DFT results

ZnAs2 [P21/c], Ni substituting for Zn (site 1 of 2), 1 in 8 by DFT-r2SCAN => energy of substitution 0.82 eV